First-principles data

Formula	Space group	Method	Hydrogenic donor ionization energy ED [meV]	Donor Bohr radius [Å]	Total (electronic + ionic) dielectric constant ε0 for screening of a point charge
AsGaN4Zn2	Pmn2_1, No. 31	DFT-r2SCAN	29.0	24.6	10.1
BNaO2	R-3c, No. 167	DFT-r2SCAN	281.71	4.3	6.8
calcium ferrite-type In2O4Sr	-	DFT-r2SCAN	25.7	20.9	13.3
HgMg2Se3	Cc, No. 9	DFT-r2SCAN	27.5	25.9	10.2
CaZrGeO5	P-1	DFT-r2SCAN	46.1	9.8	15.7
chalcopyrite As2BeGe	-	r²SCAN+rVV10	30.0	19.7	12.1
CsAlO2	Fd-3m	DFT-r2SCAN	63.31	10.8	11.3
HgMg4Se5	R3m, No. 160	r²SCAN+rVV10	35.0	23.5	8.8
Ca3Se4Sn	P4/mmm, No. 123	r²SCAN+rVV10	0.6	153.6	80.3
AgNa2Sb	Cmcm, No. 63	r²SCAN+rVV10	33.7	13.6	15.4
Cd5Se4Te	R3m, No. 160	DFT-r2SCAN	11.4	60.1	10.5
wurtzite MgS	P6_3mc, No. 186	DFT-r2SCAN	110.3	10.4	6.3